DFT (LDA) run on monoclinic CaSn₂CdO₄ (calcium tin cadmium oxide) in Pm, monoclinic, external pressure of 3 GPa finished: a = 4.942 angstrom, unit cell dimension b = 3.573 angstrom, unit-cell edge length c = 7.665 angstrom, mass per unit volume = 5.702 g/cm³, average nearest-neighbor distance ⟨dNN⟩ = 2.109 angstrom, minimum first-shell distance around O = 2.025 angstrom
DFT-PBE run on Ge2STe in P4/mmm, at 6 GPa finished: a = 3.944 angstrom, unit-cell edge length c = 5.583 angstrom, mass per unit volume = 5.829 g/cm³, average nearest-neighbor distance ⟨dNN⟩ = 2.789 angstrom, minimum first-shell distance around Te = 2.789 angstrom, maximum first-shell Te–neighbour separation r_max = 2.792 angstrom
DFT-PBE run on trigonal InGa₅P₅As in P3m1, trigonal, +1% [0001] uniaxial strain finished: a = 3.967 angstrom, unit-cell edge length c = 19.70 angstrom, mass per unit volume = 4.288 g/cm³, average nearest-neighbor distance ⟨dNN⟩ = 2.414 angstrom, minimum first-shell distance around Ga = 2.382 angstrom, maximum first-shell Ga–neighbour separation r_max = 2.496 angstrom
DFT-PBEsol run on orthorhombic Al₄PAs₃ in Pmm2, orthorhombic, -0.8% equibiaxial strain in (001) finished: a = 3.953 angstrom, unit cell dimension b = 7.907 angstrom, unit-cell edge length c = 5.668 angstrom, mass per unit volume = 3.409 g/cm³, average nearest-neighbor distance ⟨dNN⟩ = 2.413 angstrom, minimum first-shell distance around P = 2.377 angstrom
DFT (r2SCAN) run on tetragonal SnGeN₂ in I-42d, tetragonal, external pressure of 4 GPa finished: a = 5.519 angstrom, unit-cell edge length c = 7.325 angstrom, mass per unit volume = 6.530 g/cm³, average nearest-neighbor distance ⟨dNN⟩ = 2.027 angstrom, minimum first-shell distance around Ge = 1.858 angstrom, maximum first-shell Ge–neighbour separation r_max = 1.858 angstrom
DFT-PBEsol run on InY2AlN4 in P3m1, P3m1 order with 40% unlike pairs finished: a = 3.596 angstrom, unit-cell edge length c = 10.97 angstrom, mass per unit volume = 5.076 g/cm³, average nearest-neighbor distance ⟨dNN⟩ = 2.082 angstrom
DFT (r2SCAN) run on AgCu in P4/mmm, -1.5% uniaxial strain along [001] (remark: doubtful: the k-mesh, or the interpolation on it, may be too coarse) finished: a = 2.792 angstrom, unit-cell edge length c = 3.698 angstrom
PBE+D3(BJ) run on 2H-stannic sulfide in P-3m1, trigonal, +1% [1-100] uniaxial strain finished: a = 3.693 angstrom, unit-cell edge length c = 5.779 angstrom, mass per unit volume = 4.475 g/cm³, average nearest-neighbor distance ⟨dNN⟩ = 2.582 angstrom, minimum first-shell distance around Sn = 2.582 angstrom, maximum first-shell Sn–neighbour separation r_max = 2.596 angstrom; vs measured: unstrained SnS2 (CdI2 type, P-3m1): a = 3.65, c = 5.89 Å; unstrained SnS2 (P-3m1): density = 4.5 g/cm³ (288 to 298 K)
DFT-PBEsol run on monoclinic Pt₂PdNiGe₄ (platinum palladium nickel germanide) in Pm, monoclinic, -4.5% [001] uniaxial strain finished: a = 5.681 angstrom, unit cell dimension b = 3.698 angstrom, unit-cell edge length c = 5.777 angstrom, mass per unit volume = 11.57 g/cm³, average nearest-neighbor distance ⟨dNN⟩ = 2.437 angstrom, minimum first-shell distance around Ge = 2.399 angstrom
DFT-PBE run on tetragonal GeBi₂S₂Te₂ in I-4m2, tetragonal, external pressure of 8 GPa finished: a = 5.763 angstrom, unit-cell edge length c = 10.57 angstrom, mass per unit volume = 7.662 g/cm³, average nearest-neighbor distance ⟨dNN⟩ = 2.731 angstrom, minimum first-shell distance around Bi = 2.740 angstrom, maximum first-shell Bi–neighbour separation r_max = 3.166 angstrom
DFT-PBEsol run on tetragonal PbSn₄S₅ (lead tin sulfide) in I4/mmm, tetragonal, +1% [110] uniaxial strain finished: a = 4.100 angstrom, unit-cell edge length c = 28.84 angstrom, mass per unit volume = 5.769 g/cm³, average nearest-neighbor distance ⟨dNN⟩ = 2.839 angstrom, minimum first-shell distance around S = 2.820 angstrom, maximum first-shell S–neighbour separation r_max = 2.954 angstrom; vs measured: unstrained PbSn4S5 (montesite): density = 5.66 g/cm³ (natural, massive; species status uncertain)
DFT-PBE run on tetragonal BaPbSr₂Hf₄O₁₂ in I4/mmm, tetragonal, external pressure of 10 GPa finished: a = 5.786 angstrom, unit-cell edge length c = 16.37 angstrom, mass per unit volume = 8.641 g/cm³, average nearest-neighbor distance ⟨dNN⟩ = 2.206 angstrom, minimum first-shell distance around Hf = 2.029 angstrom, maximum first-shell Hf–neighbour separation r_max = 2.063 angstrom